First-principles data

single Mo adatom at an Cu-substituted close-packed step of Mo(110), with every second edge atom replaced by Cu | r2SCAN+rVV10 (remark: this method missed its lab check on metal adatoms; the adatom is metastable, as it's lower once it enters or rearranges the surface; the slab's magnetism may be an artefact; the added element's arrangement is assumed) | adsorption energy at the base of the step, with respect to an isolated atom (negative means binding): -5.422 eV
low quartz (silicon(IV) oxide), B–C complex (B_{Si}–C_{Si}), charge 0, spin 1/2, about C1 symmetry, nucleus: B with 3 O at 1.36 to 1.37 Å, part of the defect, 3.97 Å from the atom with the most spin | HSE06 hybrid DFT (remark: in a test radical the isotropic part was over 25% off the all-electron value) | boron-11 hyperfine tensor eigenvalue closest to zero: -0.35 MHz | intermediate-magnitude principal value of the ¹¹B hyperfine tensor: -0.38 MHz | largest-magnitude principal value of the ¹¹B hyperfine tensor: 0.73 MHz | core polarisation term of the ¹¹B isotropic HFCC: 0.00 MHz
amorphous Al2O3 on amorphous InGa3Zn2O8, Ga atom (bonded to 4 O at 1.85 to 2.00 Å; 1.8 Å from the defect's centre; 0.8 Å into the amorphous Al2O3 from the interface) at an O vacancy with added 2 H (charge +4; 0.7 Å into the amorphous InGa3Zn2O8 from the interface) in a stack | PBEsol ΔSCF on HSE06 geometries (remark: atoms' shifts narrowly missed their lab check; one small model of the interface; includes a wider rearrangement of the stack; the passivant doesn't stay bonded at the defect) | Ga 2p core-level shift (CLS) referenced to the same atom in the defect-free cell: 1.10 eV | initial-state contribution to the Ga 2p core-level shift relative to the same atom without the defect: 1.18 eV | final-state contribution to the Ga 2p core-level shift relative to the same atom without the defect: -0.08 eV
Ge(100)-(2×1) with 0.5 ML OH and 0.5 ML H (one of each on every dimer, OH all on one side of the row), band of the bend of OH bonded to Ge (2 modes per cell) at the reacting site before the step O-H* + Hf(NMe2)4 → O-Hf(NMe2)3* + HNMe2, 1.3 nm² surface cell | r2SCAN+rVV10 | harmonic frequency ω of the band's lowest-frequency mode: 936 cm-1 | highest harmonic normal-mode frequency within the band: 955 cm-1
CHC adlayer on the Al-terminated γ-TiAl(110) surface, supercell area of 1.37 nm² | rev-vdW-DF2 (remark: the surface itself rearranges; at best metastable in rev-vdW-DF2) | surface work function at 11.7 adsorbates/nm²: 3.34 eV
Ga atom inserted into amorphous AlN, +3 charge state, Fermi level at the middle of the gap, averaged over supercells using the most stable site in each | DD-PBE0 on r2SCAN geometries (remark: not checked against measurements; a learned potential made the glass) | E_sol vs. isolated Ga atom: -1.09 eV
C at the Σ11 (113)[1-10] symmetric tilt grain boundary in fcc Ir, one solute atom per 0.86 nm² | DFT (PBEsol) (remark: only its sign in r2SCAN was checked against measurements) | effect of solute on work of separation, per solute atom, Rice-Wang (positive = cohesion-enhancing, negative = embrittling), ground-state solute site on either fracture surface: -1.71 eV
Si(100)-(2×1):H with one H bonded to each Si of every dimer, band of the umbrella of CH3 bonded to N (one mode per cell) at the reacting site after the step Si-H* + Hf(NEtMe)4 → Si-NEtMe* + HfH(NEtMe)3, 1.2 nm² surface cell | r2SCAN+rVV10 (remark: the product may have lower forms) | harmonic vibrational frequency: 1440 cm-1
ordered Hf0.5Zr0.5O2 (No. 7), C–H complex (C_{O}–H_{i}), polar orthorhombic phase, alternating Hf/Zr (001) layers, charge state +1, O site coordinated by 2 Zr (2.04–2.16 Å) and 1 Hf (2.13 Å) | r2SCAN meta-GGA (remark: such values missed their lab check, which had only other elements) | initial-state Hf 4f BE shift vs. pristine bulk (one atom, 3.8 Å from defect center): 0.40 eV
the reaction SiF3I* → SiF3* + I* on Ru/Si-terminated CsCl-type RuSi(110) | optB88-vdW//rev-vdW-DF2 (remark: the same calculation in rev-vdW-DF2 missed its lab check) | energy barrier for the surface reaction from the adsorbed initial state: 0.29 eV | TS energy vs. gas-phase reactant: -0.28 eV
aqueous reaction with reactants SiHF(SiH3)2 and H2O2 and products SiHF(SiH3)(OSiH3) and H2O, non-ionized species at 1 mol·L⁻¹ in pure water, solvent not modeled explicitly | ωB97M-V/C-PCM//B3LYP-D4 (remark: checked against only a few measurements) | free-energy change ΔG from reactants to products at 25 °C: -529.8 kJ mol⁻¹
isolated neutral Ni–Br diatomic system, lowest-energy state found, zero impact parameter, as a function of c.m. collision energy | scalar-relativistic Hartree-Fock (remark: not checked against measurements) | distance of closest approach at 1 eV: 1.829 Å | distance of closest approach at 3 eV: 1.724 Å | distance of closest approach at 10 eV: 1.514 Å | distance of closest approach at 30 eV: 1.278 Å | distance of closest approach at 100 eV: 1.008 Å | distance of closest approach at 300 eV: 0.797 Å
SiO2/4H-SiC stack with (0001) and (000-1) interfaces (model 2), C atom (bonded to 3 Si at 1.78 to 1.79 Å; 0.0 Å from the defect's centre; 0.8 Å into the 4H-SiC from the interface at the C face (000-1) of 4H-SiC) at a C dangling bond (backed by three Si) (charge -1; 0.8 Å into the 4H-SiC from the interface at the C face (000-1) of 4H-SiC) in a stack | HSE06 ΔSCF (remark: atoms' shifts narrowly missed their lab check; one small model of the interface) | C 1s core-level shift (CLS) referenced to the same atom in the defect-free cell: -2.45 eV
dissociation of adsorbed CH2OH into adsorbed HCHO and an adsorbed H atom on Si-terminated MnP-type RhSi(011) (axes b < a < c) | RPBE//rev-vdW-DF2 (remark: not checked against measurements) | reaction energy E_rxn, non-interacting separate adsorbates: -0.21 eV
Cu(111) with adsorbed HCO | RPBE//rev-vdW-DF2 (remark: the same calculation in rev-vdW-DF2 missed its lab check) | formation energy relative to CH4(g), H2O(g) and H2(g): 3.07 eV
wurtzite aluminium nitride, Ge replacing N (Ge_{N}), q = +2, S = 3/2, approximately C_3v symmetry | PBEsol on HSE06 geometries | summed spin population Σρ(Al): 0.68 electrons | summed spin population Σρ(Ge): 1.30 electrons | summed spin population Σρ(N): 1.02 electrons